DFT results

Within rev-vdW-DF2, trigonal ScGe<sub>2</sub>SbTe<sub>5</sub> in P3m1 (+0.5% uniaxial strain parallel to [1-100]) is found to have a lattice constant a of 4.229 Å, a lattice constant c of 17.04 Å, a density of 5.998 g/cm³, a mean distance to the nearest neighbour of 2.931 Å, a shortest distance from Sc to its first shell of neighbours of 2.887 Å and a longest distance from Sc to its first shell of neighbours of 3.023 Å. SnGe5Si2 in R3m (-0.75% biaxial strain in the (0001) plane) was studied in PBE, where its lattice constant a equals 4.062 Å, its lattice constant c equals 40.40 Å, its density equals 4.643 g/cm³, its mean distance to the nearest neighbour equals 2.476 Å, its shortest distance from Sn to its first shell of neighbours equals 2.579 Å and its longest distance from Sn to its first shell of neighbours equals 2.618 Å. rhombohedral AgIn in R-3m (+1% equibiaxial strain in (0001)) was studied in PBEsol, where its lattice constant a equals 3.200 Å, its lattice constant c equals 13.72 Å, its density equals 9.119 g/cm³, its mean distance to the nearest neighbour equals 2.939 Å, its shortest distance from In to its first shell of neighbours equals 2.939 Å and its longest distance from In to its first shell of neighbours equals 3.200 Å. trigonal Hf<sub>2</sub>ZrTiSe<sub>8</sub> in P-3m1 (-2.4% equibiaxial strain in (0001)) was studied in r2SCAN+D3(BJ), where its lattice constant a equals 3.622 Å, its lattice constant c equals 24.82 Å, its density equals 6.642 g/cm³, its mean distance to the nearest neighbour equals 2.624 Å, its shortest distance from Ti to its first shell of neighbours equals 2.566 Å and its longest distance from Ti to its first shell of neighbours equals 2.566 Å. Within PBE, tetragonal BaCuOF in P4/nmm is found to have a lattice constant a of 3.852 Å, a lattice constant c of 8.633 Å, a density of 6.115 g/cm³ and a mean distance to the nearest neighbour of 2.419 Å. monoclinic SnCrO<sub>3</sub> in P2<sub>1</sub>/m was studied in PBE+U, where its lattice constant a equals 5.398 Å, its lattice constant b equals 7.692 Å, its lattice constant c equals 5.590 Å and its β of the conventional cell equals 90.00 °. hexagonal Zr<sub>4</sub>Al<sub>3</sub> in P6/mmm (+1.2% equibiaxial strain in (0001)) was studied in r²SCAN, where its lattice constant a equals 5.505 Å, its lattice constant c equals 5.348 Å, its density equals 5.275 g/cm³, its mean distance to the nearest neighbour equals 2.802 Å, its shortest distance from Zr to its first shell of neighbours equals 2.568 Å and its longest distance from Zr to its first shell of neighbours equals 3.428 Å. Measurements on unstrained Zr4Al3 (P6/mmm) find a density of 5.3 g/cm³ (given as specific gravity). Measurements on unstrained Zr4Al3 (Z, P6/mmm) find a = 5.433, c = 5.39 Å. geikielite (MgTiO3) in R-3 (+2% biaxial strain in the (0001) plane) was studied in PBE, where its lattice constant a equals 5.198 Å, its lattice constant c equals 13.85 Å, its density equals 3.694 g/cm³, its mean distance to the nearest neighbour equals 1.931 Å, its shortest distance from Ti to its first shell of neighbours equals 1.890 Å and its longest distance from Ti to its first shell of neighbours equals 1.890 Å. In the lab, unstrained MgTiO3 (E2_2, R-3) shows a = 5.05, c = 13.93 Å. In the lab, unstrained MgTiO3 (R-3) shows a density of 3.85 g/cm³.